With DFT (PBEsol), we obtain for ordered Pd₂Ge₀.₅Si₀.₅ (P4/mmm) an E_f of -0.57 eV/atom.
With r2SCAN meta-GGA, we obtain for ordered Ba₀.₅Sr₀.₂₅Ca₀.₂₅Se (P2/m) an E_f of -2.34 eV/atom.
With DFT (PBEsol), we obtain for Ag₆InSb (P6̄m2) an E_f of -0.02 eV/atom.
Calculations on MgHg2SSe2 (P3m1) with DFT (PBEsol) yield an E_f of -0.47 eV/atom.
Calculations on RhCu₂ (P3̄m1) with BEEF-vdW yield an E_f of 0.03 eV/atom.
Calculations on SrAg5 (F-43m) with PBEsol+D3(BJ) (remark: doubtful: it includes the strain energy of another functional's geometry) yield an E_f of -0.09 eV/atom.
Calculations on PdPtZn₁₀ (C2/m) with HSE06 hybrid DFT yield an E_f of -0.29 eV/atom.
Calculations on Hg8Se3Te5 (P3m1) with DFT (PBEsol) yield an E_f of -0.15 eV/atom.
Calculations on Sn₃S₂Te₄ (P3m1) with DFT-LDA (remark: doubtful: it includes the strain energy of another functional's geometry) yield an E_f of -0.12 eV/atom.
Calculations on KAgO2 (C2/c) with DFT (PBEsol) yield an E_f of -0.72 eV/atom.
Calculations on CaSnSe₂ (R3̄m) with r2SCAN meta-GGA yield an E_f of -1.32 eV/atom.
Calculations on ZrRuSe (F-43m) with RPA@r²SCAN yield an E_f of -0.70 eV/atom.
Calculations on Sc₃OsRuAu (I4/mmm) with HSE06 hybrid DFT yield an E_f of -0.76 eV/atom.
Calculations on Hf₃VPt₄ (I4mm) with r2SCAN meta-GGA yield an E_f of -0.79 eV/atom.
With PET-OMAD-S (machine-learned potential), we obtain for Al₅NP₃As (Imm2) an E_f of -0.57 eV/atom.
With PET-OMat-S+D3(BJ) (machine-learned potential), we obtain for ordered BiSeI₀.₇₅Cl₀.₂₅ (Cm) an E_f of -0.62 eV/atom.
Calculations on TiTaHfAl₅ (P4/mmm) with r²SCAN-L yield an E_f of -0.38 eV/atom.
With DFT (PBEsol), we obtain for Ca₃NAs (P6₃/mmc) an E_f of -1.07 eV/atom.
Calculations on hafnium diantimonide (P4/nmm) with HSE06 hybrid DFT (remark: doubtful: it includes the strain energy of another functional's geometry) yield an E_f of -0.45 eV/atom.
Calculations on Hf₃Mn₂Pd (P4/mmm) with BLYP yield an E_f of -0.41 eV/atom.
Calculations on WNi₃Zn₂ (P4/mmm) with r2SCAN meta-GGA yield an E_f of -0.15 eV/atom.
With MS0, we obtain for Pd₃Al (P6₃/mmc) an E_f of -0.69 eV/atom.
With rev-vdW-DF2, we obtain for BaYZn₄ (Immm) an E_f of -0.28 eV/atom.
With DFT (PBEsol), we obtain for tricopper silicide (P4/mmm) an E_f of 0.02 eV/atom. When Cu3Si (phase not stated) is measured, the formation enthalpy is -13.6 kJ/mol, or -0.0352 eV/atom.